Computed values

HISS run on dangling bond on a Si atom with two Si-Ge bonds and one Si-Si bond near the interface of a HfO₂/SiO₂ gate stack on Si₀.₇₅Ge₀.₂₅(001) pseudomorphically strained to Si, 0.6 Å into the Si0.75Ge0.25 from interface 4, the lower (001) face of Si0.75Ge0.25 against SiO2, total charge 0, reaction: Si-H + HF → Si-F + H2 (remark: one path at one site in one model; not checked against measurements) finished: energy of the initial state relative to the neutral passivated site alone and HF in the gas = -0.02 eV, energy of the transition state relative to the neutral passivated site alone and HF in the gas = 1.84 eV, reaction energy from separated reactants to separated products = -0.67 eV
HSE06 run on threefold-coordinated Ga atom with one dangling bond and three N neighbours, near the interface between Si₃N₄ and the polar faces of GaN, 0.6 Å into the GaN from interface 1, the Ga face, (0001), of GaN against Si3N4, total charge 0, reaction: Ga-H + HF → Ga-F + H2 (remark: one path at one site in one model; the start is hardly a minimum; not checked against measurements) finished: energy of the initial state relative to the neutral passivated site alone and HF in the gas = 1.82 eV
r2SCAN+rVV10 run on SiO₂/Si₀.₇₅Ge₀.₂₅(001) interface with the Si₀.₇₅Ge₀.₂₅ strained to Si, Si dangling bond (backed by two Si and one Ge, a model of the Pb1 centre) near the interface, 1.0 Å into the Si0.75Ge0.25 from interface 1, total charge 0, reaction: Si-H + HF → Si-F + H2 (remark: one path at one site in one model; the reactants have a lower arrangement; not checked against measurements) finished: energy of the initial state relative to the neutral passivated site alone and HF in the gas = -0.26 eV
HISS run on trivalent silicon defect bonded to three oxygen atoms near the SiO₂/Si(001) interface in model 3, 3.6 Å into the amorphous SiO2 from interface 2, total charge 0, reaction: Si-H + HF → Si-F + H2 (remark: one path at one site in one model; not checked against measurements) finished: energy of the initial state relative to the neutral passivated site alone and HF in the gas = -0.36 eV, energy of the final state relative to the neutral passivated site alone and HF in the gas = -1.25 eV, reaction energy from separated reactants to separated products = -1.36 eV
HISS run on near-interface trivalent silicon (two N back bonds, one O back bond), Si₄O₅N₂ on Si(001), 4.1 Å into the amorphous Si4O5N2 from interface 1, total charge 0, reaction: Si-H + HF → Si-F + H2 (remark: one path at one site in one model; an end point may not be fully relaxed; not checked against measurements) finished: energy of the initial state relative to the neutral passivated site alone and HF in the gas = -0.19 eV, reaction energy from separated reactants to separated products = -1.14 eV
RPBE run on near-interface trivalent germanium (two Ge back bonds, one O back bond), GeO₂ on Ge(001), 0.9 Å into the Ge from interface 1, total charge 0, reaction: Ge-H + HF → Ge-F + H2 (remark: one path at one site in one model; not checked against measurements) finished: energy of the initial state relative to the neutral passivated site alone and HF in the gas = 0.43 eV, energy of the transition state relative to the neutral passivated site alone and HF in the gas = 1.78 eV, energy of the final state relative to the neutral passivated site alone and HF in the gas = 0.35 eV, reaction energy from separated reactants to separated products = -0.12 eV
r2SCAN+rVV10 run on Si DB backed by three Si atoms near the Si(001)/Si₂N₂O interface, 1.0 Å into the Si from interface 2, total charge 0, reaction: Si-H + HF → Si-F + H2 (remark: one path at one site in one model; the bonds that change differ from those named; not checked against measurements) finished: energy of the initial state relative to the neutral passivated site alone and HF in the gas = 0.28 eV, energy of the transition state relative to the neutral passivated site alone and HF in the gas = 1.83 eV, energy of the final state relative to the neutral passivated site alone and HF in the gas = -0.26 eV, reaction energy from separated reactants to separated products = -0.91 eV
HSE06 run on a Ga dangling bond (backed by two As and one O) near the interface of Al2O3 on cation-terminated In0.5Ga0.5As(001), 0.5 Å into the In0.5Ga0.5As from interface 2, the lower cation-terminated (001) face of In0.5Ga0.5As against Al2O3, total charge 0, reaction: Ga-H + HF → Ga-F + H2 (remark: one path at one site in one model; not checked against measurements) finished: energy of the initial state relative to the neutral passivated site alone and HF in the gas = -0.15 eV, energy of the transition state relative to the neutral passivated site alone and HF in the gas = 0.02 eV, energy of the final state relative to the neutral passivated site alone and HF in the gas = -0.78 eV, reaction energy from separated reactants to separated products = -0.97 eV